Simulation summary

We ran ωB97M-V//r²SCAN+rVV10 on the reaction N-H* + Zr(NEtMe)4 → N-Zr(NEtMe)3* + HNEtMe (first ligand exchange) on β-Si3N4(0001) with 6.0 NH2 and 6.0 NH per nm² (1.50 nm² cell) (remark: r2SCAN+rVV10 missed its lab check on barriers) and found that its activation barrier relative to the adsorbed state is 0.86 eV, its transition-state energy relative to the separated reactants is -0.16 eV and its reverse activation energy from the adsorbed products is 0.52 eV. When the reaction Si-H* + aniline → Si-NHPh* + H2 on Si(100)-(2×1), with one OH and one H on each dimer, and every OH on the same side of the row (1.18 nm² cell) is calculated with rev-vdW-DF2//r²SCAN+rVV10 (remark: r2SCAN+rVV10 missed its lab check on barriers), the activation energy from the adsorbed state is 1.78 eV and the transition-state energy relative to the separated reactants is 1.02 eV. When the reaction SiMe2(NMe2)2 → C6H17N2Si* + H* (by C-H scission; SiMe2(NMe2)2 = bis(dimethylamino)dimethylsilane) on clean (111) surface of platinum (1.07 nm² cell) is calculated with optB88-vdW//r²SCAN+rVV10 (remark: r2SCAN+rVV10 missed its lab check on barriers; its electronic state is in doubt), the activation energy from the adsorbed state is 0.77 eV and the transition-state energy relative to the separated reactants is -0.90 eV. We ran RPBE//r²SCAN+rVV10 on the reaction O-HfCl3* + H2O + H2O → O-HfCl2(OH)* + HCl + H2O (co-reactant's ligand exchange; following O-H* + HfCl4 → O-HfCl3* + HCl; the grafted Hf is bonded to one O and one OH of the surface) on α-cristobalite SiO2(101) with 4.9 single silanols per nm² (1.63 nm² cell) (remark: r2SCAN+rVV10 missed its lab check on barriers; a lower path may exist; the saddle may be that of another motion) and found that its activation barrier relative to the adsorbed state is 1.05 eV, its transition-state energy relative to the separated reactants is 0.19 eV, its reverse activation energy from the adsorbed products is 0.24 eV and its overall reaction barrier, maximum energy rise from any state to a subsequent state, including product desorption is 1.09 eV. We ran r²SCAN+rVV10 on the reaction C5H9O2* + H* → tBuCOOH at a full inhibitor layer of pivalic acid (bound by tBuCOOH + OH* → C5H9O2* + H2O; 3.3 per nm²) on a-HfO₂ slab with 6.7 surface OH per nm² (1.19 nm² cell) (remark: this method missed its lab check on layers' densities and losses; from a constrained structure, not a true saddle; one patch of a glass that a learned potential made) and found that its ΔE‡ is 0.87 eV. When the reaction Hacac → acac* + H* (by O-H scission; Hacac = acetylacetone (enol)) on clean (110) surface of molybdenum (1.12 nm² cell) is calculated with RPBE//r²SCAN+rVV10 (remark: r2SCAN+rVV10 missed its lab check on barriers), the activation energy from the adsorbed state is 0.52 eV and the transition-state energy relative to the separated reactants is -0.09 eV. When the reaction PH2* + H* → PH* + H2(g) (elimination from an adsorbed fragment; the group's H leaves with the other site's H, and its P atom bonds to that site) at neighbouring atoms of two dimers in one row (Ge-PH2 and Ge-H) on otherwise H-terminated Si(001)-(2×1) (2.36 nm² cell) is calculated with HSE06-D3(BJ)//r²SCAN+rVV10 (remark: not checked against measurements; a spin crossing wasn't calculated), the E_act is 2.17 eV and the reverse activation energy from the adsorbed products is 0.78 eV. When the reaction Mo(cht)(CO)3 → C10H7MoO3* + H* (by C-H scission, on the surface's metal atoms; Mo(cht)(CO)3 = tricarbonyl(cycloheptatriene)molybdenum) at a full inhibitor layer of butylphosphonic acid (bound by BuPO3H2 → PC4H10O3* + ½ H2; 5.6 per nm²), less one molecule per cell, on bare TiN(100) (1.78 nm² cell) is calculated with r²SCAN+rVV10 (remark: not checked against measurements; from a constrained structure, not a true saddle; its electronic state is in doubt), the activation energy from the adsorbed state is 4.31 eV.